Simulation summary

Crystal; Symmetry; Method; Result
Zr2TiN4; Pnma; HSE; calculated energy band gap 1.24 eV
Sr2TaVO6; I4/m; r2SCAN+U; calculated direct gap E_g^dir 0.84 eV